optB86b-vdW predicts that TiTaRuCo in F-43m (at 2 GPa) has a density of states within about 0.2 eV of the Fermi energy of 0.751 states/eV per atom, an average band velocity magnitude at EF of 3.332 10⁵ m/s, a DOS spin polarization near EF of 13.80 % and a largest atomic spin magnetic moment of 1.109 μ_B.

PW91 predicts that a sheet of GeBi2Se2Te2 (+2% uniaxial strain in its plane, at right angles to a shortest lattice vector, other dimensions held) has a calculated energy band gap of 0.00 eV.

PBEsol gives orthorhombic GeS in Pnma (remark: doubtful: it includes the strain energy of another functional's geometry) a ΔE relative to the B1 phase of -21.15 meV atom⁻¹.

PBE gives NiAl7 intermetallic in I4/mmm, no. 139 (+3.6% biaxial strain in (001), no Poisson relaxation) a calculated energy band gap of 0.00 eV.

PBE+D3(BJ) gives InGaAl2O6 (indium gallium aluminum oxide) in Pm, no. 6 (remark: doubtful: it includes the strain energy of another functional's geometry) a heat of formation of -2.10 eV per atom.

PBE+D3 predicts that La2S2Te in I4/mmm (at 6 GPa) has a calculated minimum direct band gap of 0.862 eV.

vdW-DF-C09 predicts that Ga4N2PAs in I-42m, no. 121 has a calculated energy band gap of 0.00 eV.

When LiBr (NaCl type, Fm-3m) is measured, the density is 3.463 g/cm³. PBEsol predicts that wurtzite LiBr has a ρ_calc of 2.943 g/cm^3, an average distance from each atom to its closest neighbor of 2.514 angstrom, a cell parameter a of 4.138 angstrom, a c-axis length of 6.609 angstrom and a ⟨dNN⟩ (Br site, 4-fold coordination) of 2.516 angstrom.

SevenNet-0 (machine-learned potential) gives hcp Ni in P6_3/mmc, no. 194 (remark: without LO-TO splitting) an ω_max(Γ) of 324 cm-1.

PBE0@PBE gives LaBiAl2O6 (lanthanum bismuth aluminum oxide) in I-42m, no. 121 a calculated energy band gap of 4.55 eV.

PBE predicts that GeSi2O6 in C222 (+2% uniaxial strain along [001], other dimensions held) (remark: doubtful) has a d_min(Ge–first shell) of 1.767 angstrom and a d_max from Ge to its first coordination shell of 1.767 angstrom.

rev-vdW-DF2 gives In2BP3 in P3m1 a calculated energy band gap of 0.00 eV.